DFT results

B3LYP-D4/C-PCM with 12 explicit outer waters run on aqueous [Ce(C2HO4)(H2O)7]²⁺, capped square antiprismatic, doublet, ligand bound by 2 carboxyl O, protonated at carboxyl O; ligand, in any protonation state: oxalate finished: mean bond length from Ce to the ligand's carboxyl O = 2.694 Å, mean bond length from Ce to water = 2.604 Å, number of hydrogen bonds donated to the outer waters = 14, number of hydrogen bonds accepted from the outer waters = 6
B3LYP-D4/C-PCM with 12 explicit outer waters run on aqueous [Ce(C2H3O2)(H2O)7]²⁺, tricapped trigonal prismatic, doublet, ligand bound by 2 carboxyl O; ligand, in any protonation state: acetate finished: mean bond length from Ce to the ligand's carboxyl O = 2.592 Å, mean bond length from Ce to water = 2.626 Å, number of hydrogen bonds donated to the outer waters = 12, number of hydrogen bonds accepted from the outer waters = 5
B3LYP-D4/C-PCM with 12 explicit outer waters run on Ce(C2H3O2)(OH)(H2O)5⁺ (aq), dodecahedral, doublet, ligand bound by 2 carboxyl O; ligand, in any protonation state: acetate finished: mean bond length from Ce to the ligand's carboxyl O = 2.646 Å, mean bond length from Ce to hydroxide = 2.346 Å, mean bond length from Ce to water = 2.589 Å, number of hydrogen bonds donated to the outer waters = 9, number of hydrogen bonds accepted from the outer waters = 6